Simulation summary

Li3LaBi2 [P-3m1], +2% biaxial strain in the (0001) plane; RPBE; lowest optical phonon at the zone centre (negative if imaginary): 56.56 cm⁻¹
willemite-II trisilicon tetranitride; DFT-PBEsol; lowest optical phonon at the zone centre (negative if imaginary): 273.1 cm⁻¹; mean electronic relative permittivity: 4.731 [experiment: Si3N4 (phase not stated): electronic permittivity = 4]
hexagonal yttrium sesquioxide [P-3m1, #164], (11-20) plane strained biaxially by +2%; DFT-PBEsol; lowest optical phonon at the zone centre (negative if imaginary): 134.3 cm⁻¹; mean electronic relative permittivity: 4.486 [experiment: unstrained Y2O3 (Ia-3): electronic permittivity = 3.72 (square of refractive index)]
Al2SnO5 [Pnma]; MACE-MPA-0+D3(BJ) (machine-learned potential); lowest optical phonon at the zone centre (negative if imaginary): -83.68 cm⁻¹
La2CrMnS6 [Fm-3m]; MACE-MPA-0 (machine-learned potential); lowest optical phonon at the zone centre (negative if imaginary): -151.4 cm⁻¹
MoW2Si6 [C222, #21], (010) plane strained biaxially by -3%; PET-OMAD-S (machine-learned potential); lowest optical phonon at the zone centre (negative if imaginary): 149.1 cm⁻¹
lithium tetrabromopalladate [P4/mmm, #123]; DFT-PBE; lowest optical phonon at the zone centre (negative if imaginary): -131.3 cm⁻¹
TiZrSiGe [Pm, #6]; MACE-MPA-0 (machine-learned potential); lowest optical phonon at the zone centre (negative if imaginary): 118.5 cm⁻¹
hexagonal-diamond germanium [P63/mmc, #194], +3.6% biaxial strain parallel to (0001), zero out-of-plane strain; LAK; lowest optical phonon at the zone centre (negative if imaginary): 62.84 cm⁻¹
GeSi2 [Imm2]; DFT-PBEsol; lowest optical phonon at the zone centre (negative if imaginary): 97.24 cm⁻¹
Al2AsSb [R3m], +2% biaxial strain in the (11-20) plane; PET-OMAD-S (machine-learned potential); lowest optical phonon at the zone centre (negative if imaginary): 63.88 cm⁻¹
Sn4GeS3Te2 [Cm, #8]; PET-MAD-S 1.6 (machine-learned potential) (remark: doubtful: it relaxed to a cell whose proportions differ from the given one's by over 8%); lowest optical phonon at the zone centre (negative if imaginary): 30.76 cm⁻¹
SiGe [P3m1, #156], ε_[1-100] = -1%, uniaxial; Tersoff (force field); lowest optical phonon at the zone centre (negative if imaginary): 81.47 cm⁻¹
w-boron nitride, (11-20) plane strained biaxially by +1.6%; DFT-PBEsol; lowest optical phonon at the zone centre (negative if imaginary): 464.3 cm⁻¹; mean electronic relative permittivity: 4.681; long-wavelength refractive index (mean over directions): 2.163 [experiment: unstrained BN (cubic, F-43m): electronic permittivity = 4.5 (300 K); unstrained BN (phase not stated): refractive index = 2.1]
In2GaN2Sb [Imm2]; DFT-r2SCAN; lowest optical phonon at the zone centre (negative if imaginary): 71.29 cm⁻¹
nickel disilicide [Fm-3m, #225], uniaxial ε_[001] = +3.6%, ε⊥ = 0; DFT-PBEsol; lowest optical phonon at the zone centre (negative if imaginary): 286.2 cm⁻¹
ZnCdSSe [Pmc21, #26], uniaxial ε_[010] = +2.4%, ε⊥ = 0; DFT-PBEsol; lowest optical phonon at the zone centre (negative if imaginary): 37.02 cm⁻¹
Ga4P3As [P-4m2, #115], -2.4% biaxial strain parallel to (001), zero out-of-plane strain; GFN1-xTB (tight binding); lowest optical phonon at the zone centre (negative if imaginary): 60.55 cm⁻¹
BiAlO3 [R32]; MACE-MPA-0 (machine-learned potential); lowest optical phonon at the zone centre (negative if imaginary): 53.47 cm⁻¹
In2BAsSb2 [P3m1]; DFT-PBE; lowest optical phonon at the zone centre (negative if imaginary): 30.79 cm⁻¹
BiYSbO4Br [I4/mmm, #139], (001) plane strained biaxially by +1.5%; DFT-PBEsol; lowest optical phonon at the zone centre (negative if imaginary): 59.17 cm⁻¹
GaIn2PSb2 [I-4m2, #119], ε_[001] = -1%, uniaxial; PET-OMAD-S (machine-learned potential); lowest optical phonon at the zone centre (negative if imaginary): 45.27 cm⁻¹
AlGaInAs3 [P3m1, #156]; DFT-r2SCAN; lowest optical phonon at the zone centre (negative if imaginary): 49.31 cm⁻¹
anduoite (ruthenium diarsenide), (001) plane strained biaxially by +2.4%; DFT-PBE; lowest optical phonon at the zone centre (negative if imaginary): 119.0 cm⁻¹
Na4NBr [P-6m2, #187]; DFT-PBE; lowest optical phonon at the zone centre (negative if imaginary): -138.4 cm⁻¹
Cu3Ir [I4/mmm, #139]; PET-OMat-S (machine-learned potential); lowest optical phonon at the zone centre (negative if imaginary): 138.2 cm⁻¹
NiMo2 [Fm-3m, #225]; MACE-MPA-0 (machine-learned potential); lowest optical phonon at the zone centre (negative if imaginary): 130.1 cm⁻¹
AlGaAs2 [P3m1, #156], (0001) plane strained biaxially by -0.8%; DFT-PBEsol; lowest optical phonon at the zone centre (negative if imaginary): 59.32 cm⁻¹
wurtzite indium monoantimonide, (11-20) plane strained biaxially by +1.2%; DFT-PBE; lowest optical phonon at the zone centre (negative if imaginary): 31.22 cm⁻¹
YCaBaAsO6 [F-43m, #216]; DFT-PBE; lowest optical phonon at the zone centre (negative if imaginary): -131.5 cm⁻¹; mean electronic relative permittivity: 4.313
dipotassium hexafluorotitanate [P-3m1, #164]; DFT-PBEsol; lowest optical phonon at the zone centre (negative if imaginary): 38.57 cm⁻¹
orthorhombic nickel monosilicide [Pnma, #62], ε_[001] = -1.2%, uniaxial; CHGNet 0.3.0 (machine-learned potential); lowest optical phonon at the zone centre (negative if imaginary): 81.85 cm⁻¹